DFT results

## MgFeC2O6 [R-3], Cd substituting for Fe, 1 in 4
DFT (r2SCAN) results
lattice constant a: 4.691 Å
unit-cell parameter c: 15.25 Å
⟨d⟩ from the doped site to its 6 NNs: 2.271 Å
change in average atomic volume: 2.577 %

## Pb7Se3Te4 [Cm, monoclinic], substitutional Cd impurity at the Pb site (site 2 of 7), site fraction 1/21
DFT (r2SCAN) results
calculated largest E_g near the Fermi energy: 0.754 eV
calculated E_LUMO − E_HOMO: 0.754 eV

## ZrMo4, (100) film, about 7 Å thick ({210} on the underlying cubic axes), with W for the outermost Mo
DFT (PBEsol) results
average nearest-neighbor distance: 2.620 Å
vertical distance between the top and bottom atoms: 5.716 Å
nearest-neighbour distance from a substitution site to the rest of the slab: 2.534 Å

## FrK2NbO4 [I-42m, tetragonal], neutral Fr self-interstitial, calculated in a cell of 32 atoms
r²SCAN+rVV10 results
calculated largest E_g near the Fermi energy: 4.066 eV
calculated E_LUMO − E_HOMO: 0.000 eV

## NbRh5 [Cmmm, orthorhombic], (100) surface plane, 5.7 Å slab
hybrid DFT (HSE06) results
workfunction: 4.71 eV

## Cs2OsO2Cl4 [I4/mmm], (100) surface, 10.8 Å film
hybrid DFT (HSE06) results
ionisation energy: 6.87 eV

## TiHf2NbC4 [P2/m, monoclinic], neutral Nb vacancy, calculated in a cell of 32 atoms
DFT (PBEsol) results
density of states within about 0.4 eV of the Fermi energy: 0.266 states/eV per atom

## Hf5Mn4Ga [P4/mmm, tetragonal], (110) surface plane, 4.5 Å slab
BLYP results
magnetization M: 0.76 Bohr magnetons per atom

## RhPt2ZnO6 [Cmmm], Au substituting for Pt, 1 in 6
hybrid DFT (HSE06) results
remark: doubtful: the cell isn't fully relaxed
density of states within about 0.4 eV of the Fermi energy: 0.044 states/eV per atom
spin polarization ratio near the Fermi energy: -2.22 %
net spin magnetisation per cell: 0.400 Bohr magnetons
maximum local spin moment: 0.103 Bohr magnetons

## CaZr2Zn6 [P6/mmm, hexagonal]
revTPSS results
density of states within about 0.4 eV of the Fermi energy: 0.677 states/eV per atom

## Ta2Nb5 [R-3m]
PET-MAD-S 1.6 (machine-learned potential) results
formation energy per atom: 0.00 eV per atom

## GaAl5Sb6 [Pmm2, orthorhombic], substitutional Si impurity at the Al site (site 2 of 3), site fraction 1/10
DFT (r2SCAN) results
reflectance at 589 nm: 38.08 %
n at 589 nm: 4.157
k (589 nm): 0.512
n at 193 nm: 0.758
k (193 nm): 2.286

## Pt3Cu [Cmmm], neutral Pt vacancy (next to 4 Cu and 8 Pt), 32-atom cell, Pt-rich
DFT (r2SCAN) results
defect formation enthalpy ΔH_f: 1.48 eV

## Mg3Si2 [P4/mbm, tetragonal], substitutional Al impurity at the Si site, site fraction 1/16
r²SCAN+SOC results
density of states within about 0.4 eV of the Fermi energy: 0.252 states/eV per atom

## Nb3WMo6 [P21/m, monoclinic], (010) surface plane, 8.9 Å slab
DFT (r2SCAN) results
average nearest-neighbor distance: 2.677 Å
height difference between the highest and lowest nuclei in the film: 6.743 Å
separation of the closest pair of atoms: 2.621 Å

## SrPt3 [R-3m], neutral Pt vacancy (site 1 of 3), 36-atom cell
hybrid DFT (HSE06) results
density of states within about 0.4 eV of the Fermi energy: 0.457 states/eV per atom

## Bi2STeI2, substitutional Br impurity at the I site (site 2 of 2) in a sheet, site fraction 1/12
hybrid DFT (HSE06) results
remark: doubtful
electron affinity: 4.66 eV

## Co2Ni2Cu, (10-10)-oriented film, ~8 Å thick, indexed on the ordered crystal's axes, outermost Ni replaced by Pt
HSE12s results
magnetization M: 1.21 Bohr magnetons per atom

## CsNaPtAs2 [Cmcm, orthorhombic]
DFT (PBEsol) results
minimum optical phonon frequency ω_min at the Γ point (imaginary modes negative): 43.98 1/cm

## Fe3Al4 [C2/m, monoclinic], neutral Fe vacancy (next to 8 Al and 4 Fe), supercell of 42 atoms, under aluminum-rich conditions
DFT (r2SCAN) results
remark: doubtful: it includes the strain energy of another functional's geometry
defect formation enthalpy ΔH_f: 1.34 eV

## Ag5CuAl4 [Pm, monoclinic], substitutional Zn impurity at the Ag site (site 4 of 5), site fraction 1/20
DFT (r2SCAN) results
ΔE_sub: 0.10 eV

## Hf2AgZn2 [P4/mbm, tetragonal], neutral N interstitial, calculated in a cell of 30 atoms
r²SCAN+SOC results
density of states within about 0.4 eV of the Fermi energy: 0.504 states/eV per atom

## Ba2ZnSi3 [Fmmm, orthorhombic], substitutional Cu impurity at the Zn site, site fraction 1/4
DFT (r2SCAN) results
lattice constant a: 8.345 Å
cell length b: 10.23 Å
unit-cell parameter c: 14.46 Å
⟨d⟩ from the doped site to its 3 NNs: 2.366 Å
change in average atomic volume: -0.535 %

## CoAg3Zn4 [P4/mmm, tetragonal], (110) surface plane, 6.0 Å slab
DFT (r2SCAN) results
calculated bandgap energy: 0.00 eV